nitrided SiO2 on the polar faces of 4H-SiC, Si atom (bonded to 1 H at 1.48 Å and 3 C at 1.87 to 1.88 Å; bonded to the added H; 0.8 Å into the 4H-SiC from the interface at the Si face (0001) of 4H-SiC) at interstitial H (charge -1; 0.7 Å into the amorphous SiO2 from the interface at the Si face (0001) of 4H-SiC) in a stack; r²SCAN ΔSCF on HSE06 geometries (remark: atoms' shifts narrowly missed their lab check; one small model of the interface; the frozen core made Si's shifts 12% too large in test molecules); ΔE$_B$(Si 2p) relative to the mean E$_B$ inside the 4H-SiC without the defect: -0.60 eV
HfSiO$_4$-on-silicon system with (001) substrate orientation, Si atom (bonded to 1 O at 1.78 Å and 2 Si at 2.36 to 2.37 Å; 0.0 Å from the defect's centre; 0.3 Å into the Si from the interface) at a Si dangling bond (backed by two Si and one O) (charge -1; 0.3 Å into the Si from the interface) in a stack; r²SCAN ΔSCF on HSE06 geometries (remark: atoms' shifts narrowly missed their lab check; one small model of the interface; the frozen core made Si's shifts 12% too large in test molecules); Si 2p core-level binding-energy shift ΔE$_B$ from the average peak position inside the pristine silicon: -0.45 eV
α-Al2O3 in R-3c, Mg on Al's site next to Si on Al's site, charge 0, atom: Si with 6 O at 1.80 to 1.84 Å, part of the defect; HSE06 ΔSCF on r²SCAN geometries (remark: such values missed their lab check; the frozen core may make Si's shifts 10 to 20% too large); Si 2p core-level binding energy shift relative to substitutional Si on the Al site in charge state +1: -0.51 eV
HfO$_2$-on-silicon system with (001) substrate orientation, Si atom (bonded to 3 Si at 2.31 to 2.36 Å and 1 Sb at 2.62 Å; bonded to the added Sb; 2.0 Å into the Si from the interface) at a Si dangling bond (backed by two Si and one O) with Sb in place of the Si (charge 0; 0.1 Å into the Si from the interface) in a stack; HSE06 ΔSCF (remark: atoms' shifts narrowly missed their lab check; one small model of the interface; the frozen core made Si's shifts 12% too large in test molecules); XPS binding-energy shift of Si 2p from the same atom's defect-free value: 0.13 eV
polar-oriented Al$_{0.25}$Ga$_{0.75}$N with Si$_3$N$_4$ overlayers, Si atom (bonded to 3 N at 1.72 to 1.82 Å; 1.7 Å from the defect's centre; 0.8 Å into the amorphous Si3N4 from the interface at the N face (000-1) of Al0.25Ga0.75N) at an N vacancy (charge +1; 0.8 Å into the Al0.25Ga0.75N from the interface at the N face (000-1) of Al0.25Ga0.75N) in a stack; PBEsol ΔSCF on HSE06 geometries (remark: atoms' shifts narrowly missed their lab check; one small model of the interface; the frozen core made Si's shifts 12% too large in test molecules); XPS binding-energy shift of Si 2p from the same atom's defect-free value: 0.11 eV; Si 2p core-level shift in the initial-state approximation, with respect to the same atom in the absence of the defect: 0.72 eV; contribution of final-state screening to the silicon 2p XPS shift compared with the same atom without the defect: -0.61 eV
Si$_2$N$_2$O-on-silicon system with (001) substrate orientation, Si atom (bonded to 4 N at 1.69 to 1.89 Å; 2.8 Å from the defect's centre; 0.9 Å into the amorphous Si2N2O from the interface) at an N vacancy (charge +1; 3.2 Å into the amorphous Si2N2O from the interface) in a stack; HSE06 ΔSCF (remark: atoms' shifts narrowly missed their lab check; one small model of the interface; the frozen core made Si's shifts 12% too large in test molecules); XPS binding-energy shift of Si 2p from the same atom's defect-free value: 0.66 eV
SiO$_2$-on-silicon system with (110) substrate orientation, Si atom (bonded to 1 O at 1.66 Å and 3 Si at 2.32 to 2.35 Å; 4.9 Å from the defect's centre; 1.1 Å into the Si from the interface) at interstitial H (charge -1; 0.3 Å into the Si from the interface) in a stack; HSE06 ΔSCF (remark: atoms' shifts narrowly missed their lab check; one small model of the interface; the frozen core made Si's shifts 12% too large in test molecules); Si 2p core-level binding-energy shift ΔE$_B$ from the average peak position inside the pristine silicon: 0.39 eV
a-SiO$_2$ on a-InGaZnO$_4$ (model 2), Si atom (bonded to 4 O at 1.58 to 1.78 Å; 2.8 Å from the defect's centre; 5.4 Å into the amorphous SiO2 from the interface) at an O vacancy (charge +2; 5.7 Å into the amorphous SiO2 from the interface) in a stack; PBEsol ΔSCF on HSE06 geometries (remark: atoms' shifts narrowly missed their lab check; one small model of the interface; atoms move off their sites; a final state kept from drawing electrons into an empty level; the frozen core made Si's shifts 12% too large in test molecules); XPS binding-energy shift of Si 2p from the same atom's defect-free value: 2.08 eV; Si 2p core-level shift in the initial-state approximation, with respect to the same atom in the absence of the defect: 2.21 eV; contribution of final-state screening to the silicon 2p XPS shift compared with the same atom without the defect: -0.13 eV